First-principles data

Bi₆TeO₁₂ (space group No. 148), Fe on the Te site, in the growth regime where the defect forms most readily / r2SCAN+rVV10 with HSE06 band edges (remark: further charges may be stable) / energy of defect formation with the Fermi level at the gap centre 1.08 eV
ZnO (zinc oxide), Ti on the Zn site, in the growth regime where the defect forms most readily / r2SCAN with HSE06 band edges (remark: further charges may be stable) / formation energy at the VBM for charge state +1 -1.79 eV / formation energy at the VBM for charge state 0 0.71 eV
AuNi₂CoN (space group No. 123) / r2SCAN / principal component of the electric field gradient at the gold site -5.00 ×10²¹ V/m² / Au-site field-gradient asymmetry parameter 0.00 / magnitude of e²qQ/h at the Au site 66.1 MHz / highest ν_NQR(Au) 33.1 MHz
AlGaCu₂O₄ (space group No. 164) / r2SCAN with spin–orbit coupling / intrinsic Seebeck coefficient along the a axis at 900 K -311 uV/K / intrinsic Seebeck coefficient along the c axis at 900 K -858 uV/K
monolayer BiOI supported on Fe(110) / r2SCAN+rVV10 with HSE06 band edges (remark: this method failed a lab check: a barrier's change between two contacts, against spectra) / n-type barrier height -0.684 eV
Y3Ir2PtZn3 (space group P-62m), 193Ir Mössbauer spectrum / r2SCAN / iridium quadrupole splitting Δ 3.65 mm/s / principal component of the electric field gradient at the iridium site 23.6 ×10²¹ V/m² / Ir-site field-gradient asymmetry parameter 0.00
MnSr₃Si₂O₈ (space group No. 164) / r2SCAN with spin–orbit coupling / anisotropy constant K 0.0085 MJ/m³ / magnetocrystalline anisotropy (MCA) 0.0098 meV per magnetic atom
SrLi₄P₂ (space group No. 166), native Sr interstitial, in the growth regime where the defect forms most readily / r2SCAN with HSE06 band edges (remark: further charges may be stable) / formation energy at the VBM for charge state +2 -0.55 eV / formation energy at the VBM for charge state +1 0.99 eV / formation energy at the VBM for charge state 0 2.62 eV
Ca₂SiF₈ (space group No. 12), T = 300 K / r2SCAN / heat-capacity-weighted phonon–phonon linewidth in per cent of frequency 2.6
PdFeTi₂ (space group No. 123) / r2SCAN with spin–orbit coupling / anisotropy constant K -0.011 MJ/m³ / magnetocrystalline anisotropy (MCA) -0.0039 meV per magnetic atom
alpha-niobium dioxide (space group No. 88), F on the O site, 16f (0.12, 0.02, 0.75), growth conditions giving the lowest defect formation energy / r2SCAN with HSE06 band edges (remark: further charges may be stable; The perfect crystal gains by a distortion that a defect or a carrier set off in another calculation, so it is probably unstable at 0 K, and these numbers are for the undistorted form) / formation energy at the VBM for charge state +1 -0.63 eV
Sc₂GeO₅ (space group No. 15), p-type carriers / HSE06 with spin–orbit coupling / absolute Seebeck coefficient S(T = 600 K) at doping level N = 1e+21 cm⁻³ 119 uV/K
α-Si3N4 (space group P31c), Re on Si's site, site 6c at 0.08 0.51 0 / r2SCAN with HSE06 band edges / ε(−/0) − E_v 3.74 eV / E_c − ε(−/0) 2.40 eV / ε(3−/−) − E_v 5.04 eV / E_c − ε(3−/−) 1.10 eV
Cu₂IrTi₃ (space group No. 65) / r2SCAN / principal component of the electric field gradient at the iridium site -9.66 ×10²¹ V/m² / Ir-site field-gradient asymmetry parameter 0.80 / magnitude of e²qQ/h at the Ir site 191 MHz / highest ν_NQR(Ir) 105 MHz
BaSrTi₂O₆(100) [perovskite (110)]/Gd₂O₃(110) heterojunction / r2SCAN+rVV10 with HSE06 band edges (remark: 4f levels left out) / VBM of BaSrTi₂O₆ relative to Gd₂O₃ -0.18 eV / CBM of BaSrTi₂O₆ relative to Gd₂O₃ -2.27 eV
SrPtSn4 (space group Cmcm) / r2SCAN / principal component of the electric field gradient at the platinum site 5.21 ×10²¹ V/m² / Pt-site field-gradient asymmetry parameter 0.21